Calculated properties

[DFT (PBEsol)] Ga2SbP2As in Imm2: bulk modulus B0 = 50 GPa
[PET-OMat-S (machine-learned potential)] NbTa2 in P-3m1, trigonal: bulk modulus B0 = 179 GPa
[GFN1-xTB (tight binding)] In2AlP3 in P3m1, trigonal: polycrystalline shear modulus in the Voigt-Reuss-Hill approximation = 26.45 GPa, Young's modulus (Voigt–Reuss–Hill average) = 70.19 GPa, stiffness matrix element C11 = 105.4 GPa, stiffness matrix element C12 = 52.95 GPa, stiffness matrix element C13 = 43.55 GPa, stiffness matrix element C33 = 118.1 GPa
[PET-OMat-S (machine-learned potential)] ordered Rb0.5Li0.5Se in P6_3/mmc, hexagonal: E_form = -0.7 eV atom⁻¹